First-principles data

## Mn2OSe [Fdd2, orthorhombic]
DFT-PBEsol results
remark: doubtful: it relaxed to a cell whose proportions differ from the given one's by over 8%
direction-averaged hole mass mh (harmonic mean): 1.009 m0
maximum local spin moment: 3.513 Bohr magnetons

## Ag3Si [Cmmm]
DFT (LDA) results
remark: doubtful
average Fermi velocity: 9.487 10⁵ m/s

## Cs2GeP2 [Ibam, orthorhombic], -1.2% isotropic strain within the (100) plane
PBEsol+D3 results
average volume per atom: 31.7 A^3/atom

## Li4OI2 [I4/mmm, tetragonal]
DFT-PBEsol results
Hill-averaged shear modulus GH: 17.47 GPa
Hill-averaged Young's modulus: 42.19 GPa
C11: 63.99 GPa
C12: 18.64 GPa
C13: 15.14 GPa

## B2NP [P3m1, trigonal], +1.5% isotropic strain within the (11-20) plane
GFN1-xTB (tight binding) results
average volume per atom: 9.2 A^3/atom

## Ga2Au2ScY [P-3m1, trigonal]
r2SCAN+SOC results
formation enthalpy: -0.90 eV/atom

## AuPtCa2 [Amm2, orthorhombic]
PET-OMat-S (machine-learned potential) results
average volume per atom: 24.5 A^3/atom

## La3MgO [Pm-3m, cubic]
MACE-MPA-0 (machine-learned potential) results
bulk elastic modulus: 52 GPa